formula & symmetry & case & method & atomic volume [Å3/atom] \\
\hline
InGa4PAs4 & No. 160 & under 1 GPa & DFT (PBEsol) & 22.9 \\
Cu2ZnTiS2Se2 & No. 42 & - & DFT (PBEsol) & 19.8 \\